bare amorphous InGaZnO4, etch step *Ga + *OH + HCl(g) → *Ga-Cl + H2O(g) (HCl turning OH into H2O, with its Cl going to Ga; once the site has reacted with 1 HCl), 1.16 nm² cell by RPBE//r²SCAN+rVV10 (remark: not checked against measurements; one patch of a glass that a learned potential made; other bonds change too) => minimum ΔE_rxn over the sites sampled (separated reactants → separated products) -0.60 eV
reaction CoCp2* → Co(cyclo[CCHCHCHCH])(Cp)* + H* on Co(0001) by optB88-vdW//rev-vdW-DF2 (remark: this method puts whole depositions too far uphill) => ΔrE for separately adsorbed species -1.44 eV
H scission step SiH2OC(CH3)(CHC(CH3)(O))* → SiHOC(CH3)(CHC(CH3)(O))* + H* on the (321) facet of Mo by rev-vdW-DF2 (remark: not checked against measurements) => ΔrE for separately adsorbed species -0.42 eV
reaction Co(acac)3* → Co(acac)2* + acac* on Si-terminated CoSi2(111), acac: acetylacetonate by rev-vdW-DF2 (remark: this method puts whole depositions too far uphill) => ΔrE for separately adsorbed species -1.29 eV
the reaction AlH3(N(CH3)3)* → AlH3* + N(CH3)3* on Al-terminated γ-TiAl(110) by rev-vdW-DF2 (remark: this method puts whole depositions too far uphill) => ΔrE for separately adsorbed species 0.22 eV
the reaction Ru(dmbd)(CO)* → Ru(dmbd)* + CO* on Ru/Si-terminated CsCl-type RuSi(110), dmbd: 2,3-dimethylbutadiene by optB88-vdW//rev-vdW-DF2 (remark: this method puts whole depositions too far uphill) => ΔrE for separately adsorbed species 0.11 eV
amorphous SiOCN (hydrogen content 11 at.%, cell composition Si40O40N18C10H14), reaction Si-N + HF → Si-F + H-N of one molecule with one Si-N bond, N bound to 3 Si is displaced from Si with 2 O and 2 N ligands, at a single representative 1.72 Å bond forming Si–N–Si angles of 118° and 118° by PBE0-D3(BJ) on r²SCAN+rVV10 geometries (remark: the same calculation in r2SCAN+rVV10 missed its lab check on reaction energies; the glass is a bond-switching model; the attacked bond doesn't fully break) => energy of reaction from the separated gas molecule and glass, negative when energetically favored 0.90 eV
amorphous TiO2 with 4.1 OH per 100 Å² of surface, reaction O-H* + Ru(cymene)(chd) → O-Ru(cymene)(chd·H)* (Ru(cymene)(chd) = (1,3-cyclohexadiene)(p-cymene)ruthenium), lateral cell area: 1.46 nm² by optB88-vdW//r²SCAN+rVV10 (remark: not checked against measurements; one patch of a glass that a learned potential made) => energy change of reaction from isolated reactants to adsorbed products -2.06 eV
TiN(111) with a full monolayer of O at the next-layer N lattice sites and 1/3 ML H bonded to O, reaction O-H* + WF6 → O-WF5* + HF, lateral cell area: 0.93 nm² by optB88-vdW//r²SCAN+rVV10 (remark: not checked against measurements) => energy change of reaction from isolated reactants to adsorbed products -0.43 eV, overall reaction energy, separated reactants to separated products -0.15 eV, desorption energy of the gaseous by-product 0.28 eV
the reaction cyclo[C(C(CH3)2)CH(O)CHC(CH2)CHCH]* + O* → cyclo[C(C(CH2)(CH3))CH(O)CHC(CH2)CHCH]* + OH* on Ru(0001) by r²SCAN+rVV10//rev-vdW-DF2 (remark: not checked against measurements) => ΔrE for separately adsorbed species -0.08 eV
Langmuir–Hinshelwood step ScI3(a) + Al(a) → ScI2(a) + AlI(a) on the Al/Sc-terminated (111) face of Al3Sc by rev-vdW-DF2 (remark: this method puts whole depositions too far uphill) => ΔrE for separately adsorbed species 0.89 eV
amorphous Si3N4 surface with 4.3 NH2 nm⁻² and 4.3 NH nm⁻², reaction N-H* + TiI4 → N-TiI3* + HI, lateral cell area: 1.16 nm² by rev-vdW-DF2//r²SCAN+rVV10 (remark: not checked against measurements; its edge-sharing tetrahedra may be unusually reactive; one patch of a glass that a learned potential made; other bonds change too; the slab has a lower form) => overall reaction energy, separated reactants to separated products -0.38 eV
reaction Ni(Me-amd)* → Ni* + Me-amd* on Al/Ni-terminated NiAl(110) precovered with 12.8 Al per nm², 0.94 nm² cell, Me-amd: N,N'-dimethylacetamidinate by r²SCAN+rVV10//rev-vdW-DF2 (remark: this method puts whole depositions too far uphill) => ΔrE for separately adsorbed species -0.48 eV
SiN(a) → N(a) + Si(a) dissociation step on the Al-terminated Al3Ti(110) facet by r²SCAN+rVV10//rev-vdW-DF2 (remark: not checked against measurements) => ΔrE for separately adsorbed species -0.01 eV
elementary step OOH* + * → O2* + H* on W(110) by rev-vdW-DF2 (remark: not checked against measurements) => ΔrE for separately adsorbed species 0.21 eV
the reaction CH2NH* → CHNH* + H* on Co/Si-terminated CoSi(100) by r²SCAN+rVV10//rev-vdW-DF2 (remark: not checked against measurements; the slab's lower magnetic state isn't used) => ΔrE for separately adsorbed species 0.59 eV
decomposition of adsorbed CH3 to adsorbed CH2 and adsorbed H on silicon-terminated HfSi(210) (indexed with b < c < a) by r²SCAN+rVV10//rev-vdW-DF2 (remark: not checked against measurements) => ΔrE for separately adsorbed species -0.17 eV
reaction Ni(CH3N(CH3)CH2C(CH3)O)* → Ni* + CH3N(CH3)CH2C(CH3)O* on Ni-terminated δ-Ni2Si(100) (axes b < a < c) by rev-vdW-DF2 (remark: this method puts whole depositions too far uphill) => ΔrE for separately adsorbed species 0.07 eV
reaction Nb(N(CH3)2)* → Nb(CH3NCH2)* + H* on Si-terminated NbSi2(10-12) by optB88-vdW//rev-vdW-DF2 (remark: this method puts whole depositions too far uphill) => ΔrE for separately adsorbed species 0.19 eV
SiOCH, modeled as methylated amorphous SiO2 with 2.8 Si-CH3 and 1.4 OH per nm², reaction OH* + BuNH2 → C4H10N* + H2O (BuNH2 = butylamine), lateral cell area: 1.45 nm² by ωB97M-V//r²SCAN+rVV10 (remark: not checked against measurements; one patch of a glass that a learned potential made; the slab may have a lower form) => energy change of reaction from isolated reactants to adsorbed products -0.30 eV, overall reaction energy, separated reactants to separated products 0.09 eV, desorption energy of the gaseous by-product 0.39 eV
Si(111), with one H on each top Si atom, etch step (*Si)GeHCl2 → *SiH + GeCl2(g) (GeCl2 leaving), 1.15 nm² cell by HSE06-D3(BJ)//r²SCAN+rVV10 (remark: not checked against measurements) => reaction energy (to the adsorbed products, before desorption) 0.59 eV
surface reaction cyclo[BBB](ads) → BBB(ads) on Rh(111) by rev-vdW-DF2 (remark: not checked against measurements) => ΔrE for separately adsorbed species -0.93 eV
reaction Ni(CH2CHCH2)(Cp)* → Ni(Cp)* + CH2CHCH2* on Si-terminated NiSi2(111) by rev-vdW-DF2 (remark: this method puts whole depositions too far uphill) => ΔrE for separately adsorbed species -1.27 eV
clean Si(001)-2×1, with its top layer of Sb, reaction In (adatom) + Sb (top layer) → In (top layer) + Sb (adatom) (an adatom's exchange into the top layer), 2.36 nm² cell by HSE06-D3(BJ)//r²SCAN+rVV10 (remark: not checked against measurements; its electronic state is in doubt) => reaction energy (ΔE_rxn) 1.20 eV, best-site reaction energy to the product, among the sites sampled 0.73 eV
Langmuir–Hinshelwood reaction of Ta(NH2)I5* with H* yielding Ta(NH2)I4* and HI* on N-terminated epsilon-TaN(10-11) by r²SCAN+rVV10//rev-vdW-DF2 (remark: this method puts whole depositions too far uphill) => ΔrE for separately adsorbed species -1.05 eV
elementary step CH3C(O)CHC(CH2)O* + * → CH2C(O)CHC(CH2)O* + H* on Ni(111) by optB88-vdW//rev-vdW-DF2 (remark: not checked against measurements) => ΔrE for separately adsorbed species 0.06 eV
amorphous HfO2 with 6.7 OH per 100 Å² of surface, reaction O-[C3H9Si]* + HfCp(NMe2)3 → O-Hf(C5H5)(NMe2)2* + [C3H9Si]NMe2 (HfCp(NMe2)3 = (cyclopentadienyl)tris(dimethylamido)hafnium) at a full inhibitor layer of (dimethylamino)trimethylsilane (bound by SiMe3(NMe2) + H* → SiC3H9* + C2H7N; 2.5 per nm²), lateral cell area: 1.19 nm² by HSE06-D3(BJ)//r²SCAN+rVV10 (remark: not checked against measurements; one patch of a glass that a learned potential made; other bonds change too; the separated products may be too high) => overall reaction energy, separated reactants to separated products -0.19 eV
amorphous SrTiO3, reaction Sr-O + H2O → Sr-OH + H-O of one molecule with one Sr-O bond, at one 2.76 Å bond picked for a low transition state, with the attacked Sr bonded to 7 O, and the leaving O to 2 Ti and 2 Sr at angles of 93°, 95° and 135° to the bond by r²SCAN+rVV10 (remark: this method missed its lab check on reaction energies; a learned potential made the glass; other bonds change too; the search is unsure in glasses with a metal; the attacked bond doesn't fully break) => energy of reaction from the separated gas molecule and glass, negative when energetically favored -0.82 eV
amorphous SiO2 containing one OH for every six silicon atoms (simulated as Si36O75H6), reaction Si-O + HCl → Si-Cl + H-O of one molecule with one Si-O bond, minimum over the sampled bonds of this type by r²SCAN on r²SCAN+rVV10 geometries (remark: the same calculation in r2SCAN+rVV10 missed its lab check on reaction energies; the glass is a bond-switching model) => energy of reaction from the separated gas molecule and glass, negative when energetically favored 0.03 eV
otherwise uncovered silicon (001) surface with 2×1 periodicity, reaction SiH3* → SiH2* + H* (decomposition of an adsorbed fragment; the group's H moves to a surface Si atom that is three or more bonds from its site, and its Si atom bonds to a surface Ge atom that is bonded to its site) at the two atoms of one dimer (Si-SiH3 and Ge-H), 2.36 nm² slab cell by r²SCAN+rVV10 (remark: not checked against measurements; a bare dimer is flat rather than buckled in some state) => reaction energy (ΔE_rxn) 0.02 eV, best-site reaction energy to the product, among the sites sampled -0.91 eV
reaction AlH2(acac)* → AlH(acac)* + H* on Al-terminated RuAl(100), acac: acetylacetonate by RPBE//rev-vdW-DF2 (remark: this method puts whole depositions too far uphill) => ΔrE for separately adsorbed species 0.21 eV
step in which surface-bound Al(CH3CH(CH2)CH3)2 and IrF6 react to leave Al(CH3CH(CH2)CH3)2F and IrF5 bound to the (110) face of IrAl terminated by aluminum and iridium by rev-vdW-DF2 (remark: this method puts whole depositions too far uphill; the surface itself rearranges; a bond is so stretched that an adsorbate may be little more than its pieces) => ΔrE for separately adsorbed species -2.92 eV